Hf6SiGe5 (C2) was studied in GAM, where its energy of formation equals -0.66 eV/atom.